Simulation summary

| crystal | space group | method | calculated smallest direct gap [eV] |
|---|---|---|---|
| N4S5 | P2_1 | r2SCAN+D3(BJ)-ATM | 0.977 |